Simulation summary

Cu5NiPt4, (100)-oriented film, ~13 Å thick, indexed on the ordered crystal's axes; r²SCAN; density of states within about 0.2 eV of the Fermi energy: 0.547 states/eV per atom; spin polarisation in the vicinity of the Fermi level: -24.75 %; maximum local spin moment: 1.009 μ_B
Ga3Rh4Hf [P4/mmm], neutral rhodium-on-gallium antisite defect (site 1 of 3), cell size N_atoms = 32; r²SCAN; average outward displacement of the defect's nearest neighbors: 0.072 Å; displacement d_max of the most displaced host atom: 0.115 Å
SnPb4S3Se2 [Cm]; SevenNet-0 (machine-learned potential); V/N: 28.0 A^3/atom
NiSiO3 [C2/c]; r2SCAN+rVV10 (remark: doubtful); m_e*: 7.73 m₀
K2HTiF7 [P21/m], bismuth-for-titanium substitution, sublattice concentration 1/4; r²SCAN; M_tot per cell: 1 μ_B; maximum local spin moment: 0.173 μ_B
InGa5Sb6 [R3]; HSE06; theoretical max. energy gap near E_F: 0.533 eV; theoretical gap between the highest occupied and lowest unoccupied levels: 0.533 eV
chromium diboride (CrB2) [R-3m], (11-20) face, t_film = 5.8 Å; r2SCAN+SOC (remark: doubtful: it includes the strain energy of another functional's geometry); γ_surf: 3.22 J/m2
Ag2ScY3 [P4/mmm], (101) face, t_film = 10.2 Å; LDA (remark: doubtful: it includes the strain energy of another functional's geometry); γ_surf: 1.48 J/m2